Computed values

Formula; Case; Method; Remark; Barrier for the same area of wall without the defect [eV]
O-site F at the (112̄0) 180° domain boundary in R3c LiNbO₃; Y wall, defect charge +1, fractional position (0.875, 0.25, 0.625) in the non-polar parent's rhombohedral cell, areal density one defect per 82 Å²; LDA on r²SCAN+rVV10 geometries; not checked against measurements; 0.141
Si in place of Hf at the 180° domain wall on (010) in polar orthorhombic (Pca21) Hf0.5Zr0.5O2; with the tetragonal pattern kept and the polar layers in register, cations ordered in planes that alternate along c, at -2% biaxial strain across the polar axis, charge 0, defect at (0, 0, 0) of the non-polar parent's cell, one defect per 53 Å² of wall, wall moving with oxygen staying in its cation tetrahedron; HSE06 on r²SCAN+rVV10 geometries; not checked against measurements; 0.098